DFT results

VZrCrRu (space group P4mm), on the lattice of TaZrCrRu by r2SCAN meta-GGA (remark: doubtful) => net moment 0.18 μB per atom
ZrAl2 (space group P6/mmm), -3% uniaxial strain along [1-100] by HSEsol (remark: doubtful) => energy relative to the unstrained cell 10.22 meV/atom
MnP-type PtGe (space group Pnma), +0.75% biaxial strain in the (100) plane by DFT (PBEsol) => density of states within about 0.2 eV of the Fermi level 0.260 states/eV per atom, energy relative to the unstrained cell 1.170 meV/atom, mean in-plane stress, positive in tension 1.550 GPa
InSiP (space group R3m) by r2SCAN meta-GGA => computed band gap 1.13 eV
TaNbAs2O10 (space group Amm2) by HSE06 hybrid DFT (remark: without LO-TO splitting) => top optical phonon 1035 cm⁻¹
wurtzite BP, -3.6% uniaxial strain along [0001] by GFN1-xTB (tight binding) => energy relative to the unstrained cell 21.36 meV/atom, uniaxial stress, positive in tension -16.33 GPa
MgZn2SeTe2 (space group P3m1), +3.6% uniaxial strain along [0001] by DFT-LDA => volume 26.9 Å³ per atom
rhombohedral LiNbO3 (space group R3c), -1% biaxial strain in the (0001) plane by PBEsol+DMFT => largest lasting moment of a d shell in the paramagnet 0.033 μB, largest instantaneous moment of a d shell 1.359 μB
Cu5Sn (space group C2) by DFT (PBEsol) => lowest optical phonon at the zone centre (negative if imaginary) 79.45 cm⁻¹
ScHf5 (space group P-62m) by r2SCAN meta-GGA => density 11.51 g/cm³, mean distance to the nearest neighbour 3.124 Å, lattice constant a 5.567 Å, lattice constant c 5.038 Å, mean distance from the Hf site to its 12 nearest neighbours 3.170 Å
Mg2CdZn2S5 (space group I-4m2) by r2SCAN meta-GGA => lowest optical phonon at the zone centre (negative if imaginary) 52.93 cm⁻¹, mean lattice thermal conductivity at 300 K 10.22 W/(m K), lattice thermal conductivity across the c axis at 300 K 12.02 W/(m K), mean lattice thermal conductivity at 300 K with a single isotope of each element 10.67 W/(m K)
TiNbSi (space group I4mm) by MACE-MPA-0 (machine-learned potential) => lowest optical phonon at the zone centre (negative if imaginary) 173.7 cm⁻¹
Y2Ag5PtP2 (space group Fmm2) by PET-MAD-S 1.6 (machine-learned potential) => shear modulus (Hill average) 35.17 GPa, Young's modulus (Hill average) 92.15 GPa, highest zone-centre vibration of the computed cell 328.4 cm⁻¹, energy of mixing from YPt3P and YAg3P in the P4mm structure 19.83 meV/atom, Poisson's ratio (Hill average) 0.310, longitudinal speed of sound in a polycrystal 3.919 km/s
Si4GeSn3 (space group Pmm2) by PET-OMAD-S (machine-learned potential) (remark: without LO-TO splitting) => top optical phonon 432 cm⁻¹
Ti2Sn (space group I4/mmm), +3.6% shear strain between [001] and [100] by r2SCAN meta-GGA => density of states within about 0.2 eV of the Fermi level 1.074 states/eV per atom, mean Fermi velocity 1.881 10⁵ m/s, energy relative to the unstrained cell 7.032 meV/atom, shear stress 3.432 GPa
Hg3Zn4Se7 (space group R3) by DD-PBE0 => computed band gap 0.90 eV
SiO2 (space group I41/amd) by HSE06+BSE => binding energy of the lowest direct exciton 0.718 eV, refractive index at 589 nm with excitons 1.750 [lab value: SiO2 (quartz, P3121): refractive index 1.544 (optical frequencies); SiO2 (α-quartz, P3121): exciton binding energy 0.6 eV (single crystal, approximate, absorption edge minus first exciton peak)]
Mg3Cu2In (space group P4/mmm) by OFR2 => computed band gap 0.00 eV
Rb2TlSbO4 (space group Imm2) by DFT-LDA => computed smallest direct gap 2.577 eV
Sc2GaAlN4 (space group P4mm) by HLE17 => hole mass (harmonic mean over directions) 0.413 m_e
Ga2Al (space group P4/mmm) by rev-vdW-DF2 (remark: doubtful) => density of states within about 0.2 eV of the Fermi level 0.412 states/eV per atom
Mg2GaBiO6 (space group R3), -4.5% biaxial strain in the (10-10) plane, other dimensions held by PBEsol0 => computed band gap 4.24 eV
HfTiTe4 (space group P2/m), at 1.5 GPa by optB88-vdW => lowest optical phonon at the zone centre (negative if imaginary) 79.06 cm⁻¹
BaPb3Te4 (space group Cmmm) by GLLB-SC => computed smallest direct gap 2.026 eV
CdBe2S2Se (space group Imm2), -0.8% uniaxial strain along [100] by DD-r²SCANH => computed band gap 3.09 eV
Na2LiInBr2Cl4 (space group P1), -0.8% uniaxial strain along [100] by r2SCAN meta-GGA => longest distance from Br to its first shell of neighbours 3.074 Å, mean transverse strain 0.234 %
C49-TiSi2 by DFT-LDA => density of states within about 0.2 eV of the Fermi level 0.261 states/eV per atom
Cs2Na3LiF6 (space group C2) by HSE06 hybrid DFT (remark: doubtful: it includes the strain energy of another functional's geometry) => energy of formation -2.78 eV per atom
L12 FePd3, at 5 GPa by r²SCAN+rVV10 => volume 13.9 Å³ per atom
Pb2LaNbO6 (space group I4/m), on the lattice of Ba2LaNbO6 by HSE06 hybrid DFT => mean distance to the nearest neighbour 2.177 Å, mean distance from the Pb site to its 8 nearest neighbours 2.861 Å
PdAuAg (space group I4mm) by r2SCAN meta-GGA => computed band gap 0.00 eV
VCrIr3Mn3 (space group P-6m2), +1% uniaxial strain along [11-20] by SevenNet-l3i5 (machine-learned potential) => lowest optical phonon at the zone centre (negative if imaginary) -36.66 cm⁻¹